Simulation summary

- InGaZnO₄ (amorphous, quench rate = 270 K/ps), O atom (bonded to 1 Ga and 2 Zn at 1.80 to 1.97 Å), defect-free quenched configuration #3: r²SCAN (remark: such values missed their lab check; a learned potential made the glass) nuclear quadrupole coupling constant C_Q of ¹⁷O 4.02 MHz, ηQ 0.73